fourfold vacancy beside Sr in HfO2 at Δμ(O) = −3 eV by r²SCAN (Freysoldt) (remark: Fermi level 2 eV below the conduction edge) => formation energy 3.61 eV